Computed values

GdY3V4O16 (C222) by Boltzmann equation in r2SCAN+U (remark: without scattering by spins) -> ratio of the best direction's lattice thermal conductivity to the worst's at 300 K by the Boltzmann equation in r2SCAN+U 1.32, lattice thermal conductivity in its worst direction at 300 K by the Boltzmann equation in r2SCAN+U 5.96 W/(m K), mean lattice thermal conductivity at 300 K by the Boltzmann equation in r2SCAN+U 6.61 W/(m K), mean lattice thermal conductivity in r2SCAN+U at 300 K in grains of 20 nm 3.2 W/(m K)